Task: estimate the DD-RSH-CAM result for Y replacing C (Y_C) in 4H-carborundum (P6_3mc) (Wyckoff 2a site, 4-fold coordinated by Si, mean neighbour distance 1.89 Å) (remark: a further charge may be stable; a charge may not be stable; this method missed its lab check).
Answer: upper limit of the stable charge-state range 5 e

Q: What does HSE give for Ca replacing Hf (Ca_Hf) in m-hafnium(IV) oxide (remark: a charge may not be stable)?
A: The upper limit of the stable charge-state range is 2 e.

Q: What does HSE give for Br replacing O (Br_O) in ordered Hf0.5Zr0.5O2 (P-1) (ordered alloy, 2i site coordinated by 1 Hf, 2 Zr and 1 O, mean distance 2.20 Å) (remark: a further charge may be stable; this method missed its lab check)?
A: The upper limit of the stable charge-state range is 1 e and the lowest charge state that is stable is 0.00 e.

Task: estimate the HSE result for Y replacing Mg (Y_Mg) in magnesium monoxide (remark: a lower state may be missing; a further charge may be stable; this method missed its lab check).
Answer: upper limit of the stable charge-state range 1 e and lowest charge state that is stable 0.00 e